{"compound": "h-BN", "space_group": "P63/mmc", "system": "C on B's site, at the measured lattice, charge 0, spin 1/2, about C3v symmetry", "method": "DD-PBE0 on HSE06 geometries", "net spin magnetization summed over all B sites [electrons]": 0.28, "net spin magnetization summed over all C sites [electrons]": 0.57, "net spin magnetization summed over all N sites [electrons]": 0.16}
{"compound": "low quartz (SiO2)", "system": "substitutional B impurity at the Si site next to a substitutional Mg impurity at the Si site (BSi–MgSi), -2 charge state, S = 1/2, symmetry close to C1", "method": "HSE06", "net spin magnetization summed over all B sites [electrons]": -0.01, "net spin magnetization summed over all Mg sites [electrons]": 0.00, "net spin magnetization summed over all O sites [electrons]": 1.01, "net spin magnetization summed over all Si sites [electrons]": 0.00}
{"compound": "4H-SiC", "system": "substitutional B impurity at the C site next to a F interstitial defect (B_C–F_i), 4H polytype, quasi-cubic carbon site, +1 charge state, spin-1/2, approximately Cs symmetry", "method": "DD-PBE0 on HSE06 geometries", "net spin magnetization summed over all B sites [electrons]": 0.36, "net spin magnetization summed over all C sites [electrons]": 0.36, "net spin magnetization summed over all F sites [electrons]": 0.05, "net spin magnetization summed over all Si sites [electrons]": 0.23}
{"compound": "c-Si", "system": "substitutional B atom next to a Mn interstitial defect (B_Si–Mn_i), charge q = 0, electron spin 2, symmetry ≈ Cs", "method": "PBEsol on HSE06 geometries", "net spin magnetization summed over all B sites [electrons]": 0.09, "net spin magnetization summed over all Mn sites [electrons]": 2.97, "net spin magnetization summed over all Si sites [electrons]": 0.94}
{"compound": "baddeleyite-type HfO2", "system": "substitutional B impurity at the Hf site (BHf), 0 charge state, S = 1/2, symmetry close to C1", "method": "DD-PBE0 on HSE06 geometries", "net spin magnetization summed over all B sites [electrons]": 0.00, "net spin magnetization summed over all Hf sites [electrons]": -0.02, "net spin magnetization summed over all O sites [electrons]": 1.02}
{"compound": "zinc blende SiGe", "system": "substitutional B impurity at the Ge site next to a vacant Si site (BGe–VSi), ordered alloy, q = -1, S = 1, ~C_3v", "method": "DD-PBE0 on HSE06 geometries", "remark": "the ground state is unsure", "net spin magnetization summed over all B sites [electrons]": 0.00, "net spin magnetization summed over all Ge sites [electrons]": 1.28, "net spin magnetization summed over all Si sites [electrons]": 0.71}
{"compound": "β-Si3N4", "system": "substitutional B impurity at the Si site next to a substitutional C impurity at the Si site (BSi–CSi), 0 charge state, S = 1/2, symmetry close to C1", "method": "PBEsol on HSE06 geometries", "net spin magnetization summed over all B sites [electrons]": 0.00, "net spin magnetization summed over all C sites [electrons]": 0.00, "net spin magnetization summed over all N sites [electrons]": 0.97, "net spin magnetization summed over all Si sites [electrons]": 0.03}
{"compound": "HfSiO4", "space_group": "I41/amd", "system": "B on Si's site, charge +1, spin 1, about C2v symmetry", "method": "r2SCAN on HSE06 geometries", "remark": "a lower, rearranged state exists", "net spin magnetization summed over all B sites [electrons]": -0.03, "net spin magnetization summed over all Hf sites [electrons]": -0.03, "net spin magnetization summed over all O sites [electrons]": 2.07, "net spin magnetization summed over all Si sites [electrons]": 0.00}
{"compound": "Si2N2O", "space_group": "Cmc21", "system": "B on Si's site next to a vacancy of O, charge 0, spin 1/2, about C1 symmetry", "method": "r2SCAN on HSE06 geometries", "net spin magnetization summed over all B sites [electrons]": 0.02, "net spin magnetization summed over all N sites [electrons]": 0.27, "net spin magnetization summed over all O sites [electrons]": 0.03, "net spin magnetization summed over all Si sites [electrons]": 0.68}
{"compound": "wurtzite GaN", "system": "substitutional B impurity at the Ga site next to a vacant Ga site (BGa–VGa), charge state -1, total spin 1, approximate point group C1", "method": "DD-PBE0 on HSE06 geometries", "net spin magnetization summed over all B sites [electrons]": -0.01, "net spin magnetization summed over all Ga sites [electrons]": -0.01, "net spin magnetization summed over all N sites [electrons]": 2.02}